DFT results

AlInSe5 (space group #9) by HSE06+D3 -> average distance from In to its 4 nearest neighbors 2.609 angstrom, average distance from Al to its 4 nearest neighbors 2.435 angstrom
InGaAl6Sb8 (space group #8) by PBEsol -> average distance from In to its 4 nearest neighbors 2.780 angstrom, average distance from Ga to its 4 nearest neighbors 2.650 angstrom
In3Ga5Al2P6As4 (space group #5) by HSE06 -> average distance from In to its 4 nearest neighbors 2.542 angstrom, average distance from Ga to its 4 nearest neighbors 2.413 angstrom
indium sulfide (space group #9) by r2SCAN -> average distance from In to its 4 nearest neighbors 2.520 angstrom